Computed values

With MACE-MPA-0 (machine-learned potential), we obtain for Zr$_3$Y (Pmm2) a G$_H$ of 37.02 GPa, a Young's modulus (Voigt–Reuss–Hill average) of 96.08 GPa, a ν$_H$ of 0.298, a polycrystalline longitudinal elastic wave velocity v$_l$ of 4.612 km/s, a transverse sound velocity v$_t$ of the polycrystalline aggregate of 2.476 km/s and a θ$_D$^el of 281.8 K.
With HSE, we obtain for InSc$_2$N$_3$ (Immm) a calculated smallest direct gap of 2.905 eV.
With r²SCAN, we obtain for AlNaSe$_2$ (C2) (-2.4% [010] uniaxial strain) a longest Al bond length in the first coordination shell of 2.405 Å and a ⟨ε$_⊥$⟩ of 0.386 %.
Calculations on CuHfSc$_2$ (P4/mmm) with HSE12s+SOC yield a density of states within about 0.2 eV of the Fermi energy of 0.905 states/eV per atom, a mean Fermi velocity ⟨v$_F$⟩ of 2.749 10⁵ m/s, a G$_H$ of 44.46 GPa, a Young's modulus (Voigt–Reuss–Hill average) of 112.7 GPa, an elastic stiffness constant C$_{11}$ of 149.0 GPa and an elastic stiffness constant C$_{12}$ of 34.59 GPa.
With GGA-PBEsol, we obtain for InNb$_2$Hf$_2$ (I4/mmm) a density of states within about 0.4 eV of the Fermi energy of 0.860 states/eV per atom.
Calculations on Al$_5$As$_3$Bi$_2$ (R3m) (using the Al$_5$As$_3$Sb$_2$ cell parameters) with GGA-PBEsol yield a minimum optical phonon frequency ω$_{min}$ at the Γ point (imaginary modes negative) of 25.97 1/cm.
With PET-OMAD-S (machine-learned potential), we obtain for Sn$_2$Li$_2$KCsS$_4$ (Cm) an incompressibility of 18 GPa.
With rigid-ion Morse (force field), we obtain for magnesium metastannate (P2$_1$/m) (ε = -2.4% along [010], all other strain components zero) a minimum optical phonon frequency ω$_{min}$ at the Γ point (imaginary modes negative) of 98.97 1/cm.
Calculations on TiAgAl6 (P4/mmm) with r²SCAN yield an average volume per atom of 16.0 Å³/atom.
Calculations on MgZn3W4O16 (P2) with r²SCAN (remark: without LO-TO splitting) yield a highest Γ-point phonon frequency of 909 1/cm.
Calculations on In$_4$S$_3$SeTe$_2$ (R3m) (using the Sb$_4$S$_3$SeTe$_2$ cell parameters) with HISS yield a calculated band gap E$_g$ of 0.00 eV.
With GGA-PBEsol, we obtain for TaLuSe$_4$ (P2/c) (ε = -3% along [010], all other strain components zero) (remark: without LO-TO splitting) a highest Γ-point phonon frequency of 275 1/cm.
With vdW-DF-cx, we obtain for NiTaF6 (Fm-3m) a net magnetic moment μ of 0.18 μB/atom.
With GGA-PBEsol, we obtain for BeZnSi2Sb4 (I-4) an electron effective mass of 0.36 m0.
With GGA-PBEsol, we obtain for Ga$_2$Ti$_4$VTa (I4/mmm) (under biaxial strain of +2% in the (001) plane, other dimensions fixed) a net magnetic moment μ of 0.20 μB/atom.
Calculations on NiB$_2$ (Pmmn) with GGA-PBEsol yield a heat of formation of -0.02 eV/atom.